With HSE, we obtain for Zn3Ir in I4/mmm (remark: without LO-TO splitting) a highest zone-center phonon of 205 cm⁻¹. With HSE, we obtain for orthorhombic K$_{2}$TlCl$_{3}$ in Immm ((100)-plane biaxial strain: +1.5%, cell clamped out of plane) (remark: without LO-TO splitting) a highest zone-center phonon of 129 cm⁻¹. Calculations on BaAu2Ga2 in I4/mmm with PET-OMat-S (machine-learned potential) (remark: without LO-TO splitting) yield a highest zone-center phonon of 147 cm⁻¹. With PET-OMat-S (machine-learned potential), we obtain for HfRuNiAl in F-43m (remark: without LO-TO splitting) a highest zone-center phonon of 271 cm⁻¹.